1. trigonal In₆As₃Sb₂P (space group P31m): PBEsol0 (remark: doubtful: it includes the strain energy of another functional's geometry) energy of mixing from In2AsSb and In2AsP in the P3m1 structure -1.320 meV/atom
2. trigonal In₆As₃SbP₂ (space group P31m): PBEsol0 (remark: doubtful: it includes the strain energy of another functional's geometry) energy of mixing from In2AsSb and In2AsP in the P3m1 structure -3.054 meV/atom